Calculated properties

Q: What does r2SCAN+rVV10 give for the band of the O-H stretch of weakly hydrogen-bonded OH bonded to Si (one mode per cell) at the reacting site before the step O-HfBr3* + H2S → O-HfBr2(SH)* + HBr (earlier: HfBr4 binds at O-H and loses Br as HBr) on α-cristobalite SiO₂(101) surface with 4.9 single silanol groups per nm² (cell area 1.6 nm²) (remark: such values missed their lab check in r2SCAN+rVV10; rough for a hydrogen-bonded group)?
A: The anharmonic wavenumber (Morse estimate) is 3408 cm-1.